Calculated properties

Task: estimate the HSE06-D3(BJ)//r²SCAN+rVV10 result for the etch step (*N)SiF3 + HF(g) + HF(g) → *NH + HF(g) + SiF4(g) (HF breaking the last Si-N back bond, with a second HF as the proton's relay; once the site has reacted with 2 HF) on a-Si3N4 surface model with 4.3 NH2 sites and 4.3 NH sites per nm² (reaction site: Si, initial bonds to F: 1.57, 1.58 and 1.59 Å, to N: 1.68 Å, bond broken: 1.68 Å, cell area: 1.16 nm²) (remark: r2SCAN+rVV10 missed its lab check on barriers; a barrierless path may exist; a higher saddle may lie on the way; its edge-sharing tetrahedra may be unusually reactive; one patch of a glass that a learned potential made; one site of one small amorphous model; the reference surface relaxed to a lower form; the saddle covers only a later part of the step; the surface is metastable, as it has a lower form).
Answer: transition-state energy (relative to the separated reactants) -0.48 eV